compound, symmetry, method, remark, mixing energy relative to Ca4BiSe2I and Ca4BiS2I in the I4/mmm structure [meV/atom]
Ca4BiSeSI, I-4m2, LDA (VWN), doubtful: it includes the strain energy of another functional's geometry, -1.504